Simulation summary

## gallium nitride GaN in P6$_{3}$mc, 1/3[-12-10](10-10) slip, 1.86 Å between the planes across the cut, 3% out-of-plane tensile strain, constant-stress enthalpy including the work term of the normal load
LDA on r²SCAN geometries results
remark: not checked against measurements
γ$_{usf}$ with in-plane atomic positions held fixed and relaxation along the plane normal: 2329 mJ/m²

## MoSi2 in I4/mmm, slip by [100] on (011), between atomic planes 1.00 Å apart, under 3% tensile strain along the plane's normal, counting the work against that constant stress
RPBE on r²SCAN geometries results
remark: not checked against measurements
γ$_{usf}$ with in-plane atomic positions held fixed and relaxation along the plane normal: 1346 mJ/m²